Calculated properties

* ScMoO4 (P-1), spin polarisation off: r2SCANh formation energy -2.80 eV per atom
* Cu2InBSe4 (I-42m): DFT (r2SCAN) bulk modulus 77 GPa
* Ag2CdSnSeS3 (Pc): r2SCAN+rVV10 net magnetic moment 0.00 μB per atom
* Ag2MnSiS4 (I-4): r2SCAN, with HSE06's ε∞ largest coupling of a longitudinal thickness vibration 1.7 %, largest longitudinal piezoelectric voltage coefficient 120.0 mV m/N, largest harvesting figure e31,f²/ε 2.7 GPa, largest coupling of a shear thickness vibration 9.6 %
* (21-31)-oriented kappa-Hf9Mo4Co surface, spin polarisation off: DFT (r2SCAN) surface energy 2.39 J/m²
* K2Cd2Si2O7 (C2221): PBE0 volume 15.5 Å³ per atom
* Mg2PN3 (Cmc21): DFT (r2SCAN) lattice thermal conductivity along a at 300 K by the Boltzmann equation in r2SCAN 22.60 W/(m K), lattice thermal conductivity along b at 300 K by the Boltzmann equation in r2SCAN 28.67 W/(m K), lattice thermal conductivity along c at 300 K by the Boltzmann equation in r2SCAN 31.63 W/(m K), free path beyond which half of the heat is carried at 300 K by the Boltzmann equation in r2SCAN 104.2 nm, mean lattice thermal conductivity with one isotope of each element at 300 K by the Boltzmann equation in r2SCAN 28.33 W/(m K), share of the heat-carrying phonons' scattering that is by four-phonon collisions at 300 K by the Boltzmann equation in r2SCAN 6.0 %
* AgCd2GaO4 (I-42m), temperature: 300: Boltzmann equation in the hybrid HSE06 mean lattice thermal conductivity at 300 K by the Boltzmann equation in HSE06 2.21 W/(m K), lattice thermal conductivity in its worst direction at 300 K by the Boltzmann equation in HSE06 2.06 W/(m K), ratio of the best direction's lattice thermal conductivity to the worst's at 300 K by the Boltzmann equation in HSE06 1.22, mean width of the phonons, as a share of their frequency, at 300 K by the Boltzmann equation in HSE06 3.90 %, share of the lattice thermal conductivity that is tunnelling between modes at 300 K by the Boltzmann equation in HSE06 8.00 %
* Ta6C3N (R3), (11-23) surface: r2SCAN+rVV10 surface energy 3.02 J/m²
* orthorhombic yttrium orthochromite: Boltzmann equation in r2SCAN+U share of the lattice thermal conductivity that is tunnelling between modes at 300 K by the Boltzmann equation in r2SCAN+U 4.00 %, mean width of the phonons, as a share of their frequency, in r2SCAN+U at 300 K 1.4 %
* Fe8Si (C2/m), (31-1) surface: DFT (r2SCAN) surface energy 2.43 J/m²
* CuGa3P2Se2 (P-4m2), temperature: 300, bands: hse06, carriers: electrons, doping: 19: phonons at Γ and the response to a field (r2SCAN+rVV10) static permittivity, as AMSET was given it 11.5, polar phonon's effective energy 37 meV
* Sc2OsZn (Fm-3m): r2SCAN+rVV10 shear modulus 53 GPa, Young's modulus 140 GPa
* MgHgZn2O4 (I-42m): DFT (r2SCAN) volume 13.1 Å³ per atom
* Ca2Mn3O8 (C2/m): hybrid DFT (HSE06) highest vibration at Γ, without the longitudinal shift, in HSE06 694 cm⁻¹, strength of the strongest infrared line in HSE06 1933 km/mol per formula unit, strength per volume of all the infrared lines in HSE06 83.09 km/mol per Å³, share of the strongest infrared line in the strength of all, in HSE06 16 %
* Li3CuF6 (R-3): DFT (r2SCAN) density 3.30 g/cm³, energy above competing phases 8 meV/atom, cohesive energy 3.98 eV/atom
* PbBi2Se4 (R-3m): r2SCAN with the gap of HSE06, with independent particles film's extinction coefficient k at 193 nm 1.56, film's refractive index n at 193 nm 0.86
* cubic double perovskite Sr2AlSbO6: DFT (r2SCAN) calculated Kane energy of the transition across the least direct gap 0.00 eV
* (110)-oriented V3Ga2N surface (P4132): DFT (r2SCAN) surface energy 1.86 J/m²
* CdSbP (C2): G0W0 from r2SCAN (with r2SCAN's spin-orbit coupling added) calculated least direct gap by G0W0 with spin-orbit coupling 1.13 eV, calculated excess of the least direct gap over the band gap by G0W0 with spin-orbit coupling 0.46 eV
* Sc3CoSi3 (C2/m): DFT (r2SCAN) mean ε2 of the transitions between bands from 800 to 2500 nm 31.6, mean absorption of a small sphere in water from 700 to 1350 nm 6.8 μm² per μm³, mean absorption of a small sphere in water from 400 to 700 nm 14.3 μm² per μm³
* AlSiAs (R3m): hybrid DFT (HSE06) calculated least direct gap 2.21 eV
* K2BeSe2 (Ibam): r2SCAN, without spin-orbit coupling, over all directions mean electron effective mass 0.30 electron masses
* GeIBr (P3m1): HSE06+D3 calculated least direct gap 2.75 eV, calculated band gap with spin-orbit coupling 2.59 eV, density 4.98 g/cm³, energy above competing phases 10 meV/atom
* Sc2Sn5 (Pmmn), wavelength: 633, thickness: 10: PBEsol, from the optical spectrum plasma energy of the free electrons 4.34 eV
* Tl2Ag2SnTe4 (Fmm2): DFT (r2SCAN) shear modulus 11 GPa, Young's modulus 29 GPa
* Mn3FeCo4 (P4/mmm): DFT (r2SCAN) net magnetic moment 2.14 μB per atom
* BiGaTeO6 (P312): DFT (r2SCAN) volume 12.8 Å³ per atom
* Zn2NI (Pnma), (021) surface: DFT (r2SCAN) surface energy 0.55 J/m²
* Ta3Se (P4/nmm): r2SCAN, for the best-conducting or the mean polarisation (remark: above a zero of ε1 at 2.19 eV that is too damped to count) energy of the lowest plasmon for the best-conducting or the mean polarisation 22.02 eV
* Ti2SnO6 (P-31m): Boltzmann equation in r2SCAN share of the lattice thermal conductivity that is tunnelling between modes at 300 K by the Boltzmann equation in r2SCAN 7.94 %, ratio of the best direction's lattice thermal conductivity to the worst's at 300 K by the Boltzmann equation in r2SCAN 1.03, lattice thermal conductivity in its worst direction at 300 K by the Boltzmann equation in r2SCAN 7.65 W/(m K), mean width of the phonons, as a share of their frequency, at 300 K by the Boltzmann equation in r2SCAN 5.20 %, mean lattice thermal conductivity at 300 K by the Boltzmann equation in r2SCAN 7.81 W/(m K), mean lattice thermal conductivity in r2SCAN at 300 K in grains of 20 nm 3.14 W/(m K)
* BaHo2O4 (Pnma): DFT (r2SCAN) density 8.23 g/cm³, energy above competing phases -3 meV/atom